compound; space group; functional; volume [Å³/atom]
CsBe4As2P; C2/m; r2SCAN; 18.0
MgZnGa2Al2O8; Imm2; PBEsol; 10.0